Q: What does DFT-PBEsol give for the (110) surface of Ca-Mg-Ga compound CaMgGa2 (Fm-3m, No. 225) (thickness t = 12.2 Å)?
A: The workfunction is 3.62 eV.